Computed values

## amorphous InGaZnO4 (cooled at 270 K/ps), O atom (bonded to 2 Ga and 2 Zn; 2.46 Å from the defect) at interstitial H (charge -1; as H on metal; nearest metals Zn at 1.7 Å, In at 1.9 Å, Zn at 2.6 Å, Ga at 2.8 Å and Ga at 3.0 Å)
r2SCAN results
remark: not checked against measurements; a learned potential made the glass; usually not the lowest form at this charge; without the cell's charged background, about 0.2 eV higher per unit of positive charge; with the core hole its sign may differ
O 1s binding energy shift in the initial-state approximation, relative to the O mean in the pristine film: 0.17 eV
defect-induced initial-state shift in the O 1s binding energy of the same atom: -0.34 eV

## amorphous indium gallium zinc oxide with an atomic ratio of In:Ga:Zn = 1:1:2, O atom (bonded to 2 Ga and 1 Zn; 3.53 Å from the defect) at an O vacancy (charge 0; the missing O was bonded to 2 Ga and 1 Zn; nearest metals Ga at 1.5 Å, Ga at 1.8 Å, Ga at 3.2 Å, Zn at 3.3 Å and Zn at 3.4 Å)
r2SCAN results
remark: not checked against measurements; a learned potential made the glass; includes a lasting rearrangement of the glass; with the core hole its sign may differ
O 1s binding energy shift in the initial-state approximation, relative to the O mean in the pristine film: -0.07 eV
defect-induced initial-state shift in the O 1s binding energy of the same atom: -0.34 eV

## amorphous indium gallium zinc oxide with an atomic ratio of In:Ga:Zn = 1:4:1, O atom (neighbours Ga at 1.87 Å (which has 4 O), Ga at 1.95 Å (4 O), Ga at 2.14 Å (5 O), Ga at 2.30 Å (6 O); 3.93 Å from the defect) at an O vacancy holding one H (charge +1; as H on metal; the missing O was bonded to 1 In and 2 Ga; nearest metals Ga at 1.9 Å, In at 2.5 Å, Ga at 2.9 Å, Ga at 2.9 Å and Ga at 3.3 Å)
r2SCAN results
remark: not checked against measurements; a learned potential made the glass; without the cell's charged background, about 0.2 eV higher per unit of positive charge; with the core hole its sign may differ
O 1s binding energy shift in the initial-state approximation, relative to the O mean in the pristine film: 0.37 eV
defect-induced initial-state shift in the O 1s binding energy of the same atom: 0.91 eV

## amorphous indium gallium zinc oxide with an atomic ratio of In:Ga:Zn = 10:1:1, O atom (bonded to 4 In; 3.48 Å from the defect) at an O vacancy holding one H (charge +1; as H on metal; the missing O was bonded to 2 In and 1 Ga; nearest metals Ga at 2.0 Å, In at 2.4 Å, In at 2.7 Å, In at 3.1 Å and In at 3.3 Å)
r2SCAN results
remark: not checked against measurements; a learned potential made the glass; without the cell's charged background, about 0.2 eV higher per unit of positive charge; with the core hole its sign may differ
O 1s binding energy shift in the initial-state approximation, relative to the O mean in the pristine film: -0.17 eV
defect-induced initial-state shift in the O 1s binding energy of the same atom: 0.23 eV

## a-In-Ga-O (cation ratio In:Ga = 3:1), O atom (bonded to 2 In and 1 Ga; to 3 In and 1 Ga without the defect; 3.71 Å from the defect) at interstitial H (charge -1; as a hydroxyl; nearest metals In at 2.5 Å, In at 2.7 Å, In at 2.7 Å, In at 2.7 Å and In at 2.8 Å)
r2SCAN results
remark: not checked against measurements; a learned potential made the glass; it may ionize in a larger cell; metals trap two of the electrons, and in HSE06 such forms are almost never as stable as charge +1; without the cell's charged background, about 0.2 eV higher per unit of positive charge; with the core hole its sign may differ
O 1s binding energy shift in the initial-state approximation, relative to the O mean in the pristine film: -0.16 eV
defect-induced initial-state shift in the O 1s binding energy of the same atom: 0.00 eV